{"compound": "Ba11.2O61.4Bi9.1Si18.3 glass", "method": "r2SCAN+rVV10", "remark": "a learned potential made the glass", "minimum thermal conductivity κ_min at 300 K from the Cahill model [W/(m K)]": 0.64, "Cahill-Pohl minimum thermal conductivity at high temperature [W/(m K)]": 0.68, "longitudinal elastic wave speed [km s⁻¹]": 3.81, "S-wave velocity [km s⁻¹]": 2.01}
{"compound": "amorphous Ga26Sb20Te54", "method": "r2SCAN+rVV10", "remark": "a learned potential made the glass; its conductivities tend to be high", "minimum thermal conductivity κ_min at 300 K from the Cahill model [W/(m K)]": 0.28, "Cahill-Pohl minimum thermal conductivity at high temperature [W/(m K)]": 0.28, "longitudinal elastic wave speed [km s⁻¹]": 2.49, "S-wave velocity [km s⁻¹]": 1.39}
{"compound": "Si19.4O59.7Pb21 glass", "method": "r2SCAN+rVV10", "remark": "a learned potential made the glass", "minimum thermal conductivity κ_min at 300 K from the Cahill model [W/(m K)]": 0.52, "Cahill-Pohl minimum thermal conductivity at high temperature [W/(m K)]": 0.54, "longitudinal elastic wave speed [km s⁻¹]": 2.99, "S-wave velocity [km s⁻¹]": 1.64}
{"compound": "titanium tantalum oxide glass (Ta/(Ti+Ta) = 0.42)", "method": "r2SCAN+rVV10", "remark": "a learned potential made the glass", "minimum thermal conductivity κ_min at 300 K from the Cahill model [W/(m K)]": 0.95, "Cahill-Pohl minimum thermal conductivity at high temperature [W/(m K)]": 1.1, "longitudinal elastic wave speed [km s⁻¹]": 4.90, "S-wave velocity [km s⁻¹]": 2.64}
{"compound": "Te-Ge-Sb glass (13 at.% Ge and 9 at.% Sb, balance Te)", "method": "r2SCAN+rVV10", "remark": "a learned potential made the glass; its conductivities tend to be high", "minimum thermal conductivity κ_min at 300 K from the Cahill model [W/(m K)]": 0.23, "Cahill-Pohl minimum thermal conductivity at high temperature [W/(m K)]": 0.23, "longitudinal elastic wave speed [km s⁻¹]": 2.17, "S-wave velocity [km s⁻¹]": 1.16}
{"compound": "Te-Sn-Ga glass (24 at.% Sn and 22 at.% Ga, balance Te)", "method": "r2SCAN+rVV10", "remark": "a learned potential made the glass; its conductivities tend to be high", "minimum thermal conductivity κ_min at 300 K from the Cahill model [W/(m K)]": 0.28, "Cahill-Pohl minimum thermal conductivity at high temperature [W/(m K)]": 0.28, "longitudinal elastic wave speed [km s⁻¹]": 2.50, "S-wave velocity [km s⁻¹]": 1.37}
{"compound": "Te-Ge-Se-Si glass (23 at.% Ge, 10 at.% Se and 5 at.% Si, balance Te)", "method": "r2SCAN+rVV10", "remark": "a learned potential made the glass; its conductivities tend to be high", "minimum thermal conductivity κ_min at 300 K from the Cahill model [W/(m K)]": 0.24, "Cahill-Pohl minimum thermal conductivity at high temperature [W/(m K)]": 0.25, "longitudinal elastic wave speed [km s⁻¹]": 2.19, "S-wave velocity [km s⁻¹]": 1.22}
{"compound": "AsSe glass", "method": "r2SCAN+rVV10", "remark": "a learned potential made the glass; its conductivities tend to be high", "minimum thermal conductivity κ_min at 300 K from the Cahill model [W/(m K)]": 0.28, "Cahill-Pohl minimum thermal conductivity at high temperature [W/(m K)]": 0.28, "longitudinal elastic wave speed [km s⁻¹]": 2.27, "S-wave velocity [km s⁻¹]": 1.21}